{"formula": "Si3N4", "case": "N primary knock-on atom (PKA), β-Si3N4 structure, single trajectory of a PKA given 17.2 eV, initially on a threefold axis and coordinated by 3 Si, 182-atom supercell, T = 0 K, recoil direction [-0.01 0.26 -0.26 -1], 64° from the direction to a bonded neighbor, impact parameter 1.5 Å with the N atom 2.4 Å ahead", "xc": "RPBE on r2SCAN geometries", "remark": "not checked against measurements", "excess energy of the relaxed damaged cell over the undamaged cell [eV]": 7.75}
{"formula": "SiC", "sg": "No. 216", "case": "C primary knock-on atom (PKA), primary knock-on atom with 4 bonds to Si, initial kinetic energy 29.7 eV, directed along [-0.08 -1 -0.75], 33° from head-on with a bonded neighbor, aimed 0.5 Å wide of the C atom 3.0 Å ahead, one 184-atom simulation at 0 K", "xc": "HSE06 on r2SCAN geometries", "remark": "not checked against measurements", "excess energy of the relaxed damaged cell over the undamaged cell [eV]": 6.32}
{"formula": "Al2O3", "case": "O primary knock-on atom (PKA), corundum phase, 190 atoms, 0 K, one run, recoil atom 4-fold coordinated by Al, initial kinetic energy 35.7 eV, directed at ≈3° to [0001] and 49° to the vector toward a coordinating atom, along a line passing 0.3 Å from the O atom 4.3 Å in front", "xc": "PBEsol on r2SCAN geometries", "remark": "not checked against measurements", "excess energy of the relaxed damaged cell over the undamaged cell [eV]": 10.61}
{"formula": "AlN", "sg": "No. 186", "case": "N primary knock-on atom (PKA), wurtzite lattice, 4 Al nearest neighbours, simulation cell of 192 atoms at 0 K, initial velocity at roughly 3° to [000-1] and 3° to the direction towards a bonded neighbour, along a line passing 0.1 Å from the Al atom 1.9 Å in front, a single 117 eV recoil event", "xc": "RPBE on r2SCAN geometries", "remark": "not checked against measurements", "excess energy of the relaxed damaged cell over the undamaged cell [eV]": 11.70}
{"formula": "C", "sg": "No. 227", "case": "C primary knock-on atom (PKA), 184-atom cell, T = 0 K, struck atom bound to 4 C atoms, initial momentum tilted about 3° from [111] and 3° from the direction of a bonding partner, C atom 1.5 Å forward along the recoil axis at a lateral offset of 0.1 Å", "xc": "r2SCAN molecular dynamics", "remark": "not checked against measurements; run without spin, though a magnetic state lies lower", "stored energy of the relaxed damage for a recoil energy of 35.7 eV [eV]": 16.63}
{"formula": "HfO2", "case": "O primary knock-on atom (PKA), monoclinic baddeleyite, a < b < c, β = 99°, PKA coordinated by 4 Hf, 192-atom supercell at 0 K, recoil direction about 3° from [010] and 48° from the direction to a bonded neighbor, impact parameter 0.4 Å to the O atom 2.7 Å ahead", "xc": "r2SCAN molecular dynamics", "remark": "not checked against measurements", "stored energy of the relaxed damage for a recoil energy of 24.8 eV [eV]": 4.92}
{"formula": "SiO2", "case": "Si primary knock-on atom (PKA), α-quartz type, PKA coordinated by 4 O, 180-atom supercell, 0 K, recoil direction [-0.76 1 -0.24 0.7], 9° from the direction to a bonded neighbor, impact parameter 0.2 Å with the O atom 1.6 Å ahead, PKA energy 29.7 eV, single trajectory", "xc": "RPBE on r2SCAN geometries", "remark": "not checked against measurements", "excess energy of the relaxed damaged cell over the undamaged cell [eV]": 8.96}
{"formula": "MgO", "sg": "No. 225", "case": "Mg primary knock-on atom (PKA), single 81 eV recoil along [-1 -0.15 0.14] in a 184-atom cell at 0 K, 6-fold O coordination, launched 12° from the vector to a bonded neighbour, initial line of flight passing 0.4 Å from the O atom 2.0 Å ahead", "xc": "HSE06 on r2SCAN geometries", "remark": "not checked against measurements", "excess energy of the relaxed damaged cell over the undamaged cell [eV]": 9.27}